Hf2CoAl3 in Cmmm by MACE-MPA-0 (machine-learned potential) → G_VRH 62.58 GPa, Young's modulus (Voigt–Reuss–Hill average) 160.9 GPa, Hill-averaged Poisson ratio 0.286, longitudinal wave velocity of the polycrystalline aggregate 5.025 km s⁻¹, speed of sound (shear waves, polycrystal) 2.752 km s⁻¹, θD from the mean sound velocity 357.8 K